- vacancy-ordered double perovskite Tl2ZrCl6 (No. 225): r2SCAN+rVV10 enthalpy of formation -1.82 eV/atom
- Ba2Fe2Ge2N (C2/m): r2SCAN enthalpy of formation -0.51 eV/atom
- tetragonal Y2PbS (No. 141): r2SCAN enthalpy of formation -1.44 eV/atom
- cubic ordered InSb0.125As0.875 (No. 216): r2SCAN+rVV10 enthalpy of formation -0.33 eV/atom
- PaSbO5 (Pmma): r2SCAN enthalpy of formation -2.61 eV/atom
- BaCa3Ti4O12 (I4mm): r2SCAN+rVV10 enthalpy of formation -3.46 eV/atom
- triclinic FeW7(P2O7)8 (No. 2): r2SCAN+U enthalpy of formation -2.33 eV/atom
- GdNi2 (Fd-3m): BEEF-vdW enthalpy of formation -0.42 eV/atom
- Nd4Mg3Co2 (P2/m): r2SCAN enthalpy of formation -0.06 eV/atom
- triclinic MgIn14SnO24 (No. 2): r2SCAN enthalpy of formation -1.90 eV/atom
- monoclinic AgO (No. 14): r2SCAN enthalpy of formation -0.16 eV/atom; vs experiment: formation enthalpy -24.3 kJ/mol for Ag2O2 (single crystal, 298 K)
- orthorhombic Pt31HfS32 (No. 44): r2SCAN enthalpy of formation -0.56 eV/atom